With r2SCAN+rVV10, we obtain for Cs2La2CeSe6 in C2/m, monoclinic a main component Vzz of the EFG tensor at Cs of -9.43 ×10²¹ V/m², a cesium electric field gradient (EFG) asymmetry parameter of 0.12, a Cs quadrupolar coupling magnitude of 0.783 MHz, a highest Cs NQR frequency of 0.167 MHz, a main component Vzz of the EFG tensor at La of 5.74 ×10²¹ V/m² and a lanthanum electric field gradient (EFG) asymmetry parameter of 0.02.
Calculations on ZrAg2Au in I-4m2, tetragonal with r2SCAN yield a formation energy per atom of -0.22 eV per atom.